Simulation summary

a-InGaZnO4 (low density, 4.75 g/cc), O atom (bonded to 1 In, 1 Ga and 2 Zn at 1.84 to 2.20 Å), no defects, quench #1
functional: r2SCAN meta-GGA
remark: such values missed their lab check; a learned potential made the glass
oxygen-17 quadrupolar coupling C_Q: 4.37 MHz
quadrupolar asymmetry: 0.54

amorphous oxide with a metal composition of In:Ga:Zn = 3:2:1, O atom (bonded to 4 In; 3.01 Å from the defect) at an O vacancy (charge 0; the missing O was bonded to 2 In and 1 Zn; nearest metals In at 1.6 Å, In at 2.3 Å, Ga at 2.8 Å, Zn at 2.9 Å and Ga at 3.4 Å)
functional: r2SCAN meta-GGA
remark: such values missed their lab check; a learned potential made the glass
oxygen-17 quadrupolar coupling C_Q: 3.75 MHz
quadrupolar asymmetry: 0.49